Y on Al's site next to a vacancy of O in α-Al2O3 (space group R-3c) (charge +1, spin 1/2, about C1 symmetry, nucleus: Al with 5 O at 1.82 to 1.95 Å, with the most spin) was studied in DFT-HSE06, where its ²⁷Al quadrupolar coupling constant equals 3.64 MHz, its EFG asymmetry (V_xx − V_yy)/V_zz equals 0.84, its spin density integrated over the atom's Voronoi cell equals 0.244 electrons, its N_s↑ − N_s↓ in the atom's PAW sphere equals 0.020 electrons, its N_p↑ − N_p↓ in the atom's PAW sphere equals 0.035 electrons and its d-projected spin magnetization within the atom's PAW sphere equals 0.014 electrons.